## Cd2 Hg1 Mg2 S5 (010) in Cm, 4.1 Å thick layer
DFT (r2SCAN) results
calculated smallest valence-to-conduction band gap at the same k-point: 2.778 eV

## InGeS3 in P-31m, sheet, 1 layer
HSE06+D3 results
calculated smallest valence-to-conduction band gap at the same k-point: 3.151 eV

## Ba1 Bi2 O6 (010) in Fddd, 6.1 Å thick layer
hybrid DFT (HSE06) results
calculated smallest valence-to-conduction band gap at the same k-point: 2.866 eV
lab value: bulk Ba1 Bi2 O6 (P-31m): optical gap = 2.6 eV (diffuse reflectance)

## Ba2 H2 S1 (11-20) in P-3m1, 8.9 Å thick layer
hybrid DFT (HSE06) results
calculated smallest valence-to-conduction band gap at the same k-point: 3.324 eV

## zinc blende ZnPo
HISS results
calculated smallest valence-to-conduction band gap at the same k-point: 0.715 eV

## ordered Hg0.5Zn0.5Te (100) in Pna2_1, 3.8 Å thick layer
hybrid DFT (HSE06) results
calculated smallest valence-to-conduction band gap at the same k-point: 2.188 eV

## In6 P1 Sb5 (100) in C2, 20.4 Å thick layer
hybrid DFT (HSE06) results
calculated smallest valence-to-conduction band gap at the same k-point: 0.810 eV

## Be1 Te2 Zn1 (11-20) in P3m1, 4.1 Å thick layer
HSE12s results
calculated smallest valence-to-conduction band gap at the same k-point: 3.697 eV

## K2Cd3SnP4 in Cm, (010) surface, 8.6 Å film
BEEF-vdW results
calculated smallest valence-to-conduction band gap at the same k-point: 0.579 eV

## radium telluride (001) in Fm-3m, 10.7 Å thick layer
DFT-PBEsol results
calculated smallest valence-to-conduction band gap at the same k-point: 1.726 eV

## Ce1 H2 O6 P2 in P-3m1, freestanding sheet, 1L
DFT-PBEsol results
calculated smallest valence-to-conduction band gap at the same k-point: 1.649 eV

## Sc3AsTe3 in P21/m, (010) surface, 9.9 Å film
MS-PBEl results
calculated smallest valence-to-conduction band gap at the same k-point: 0.330 eV